Simulation summary

PbTa2O6 (Pnma) / GGA-PBEsol / D_calc 9.23 g/cm3 / decomposition energy (negative if stable) 3 meV atom⁻¹